{"compound": "rhombohedral TiBaO3", "system": "substitutional vanadium impurity at the Ba site", "method": "HSE06", "remark": "this charge state isn't settled", "V–O nearest-neighbour bond length for charge 0 [angstrom]": 2.01, "off-center displacement of V (charge state 0) [angstrom]": 1.10, "V–O nearest-neighbour bond length for charge -3 [angstrom]": 2.04, "off-center displacement of V (charge state -3) [angstrom]": 0.80}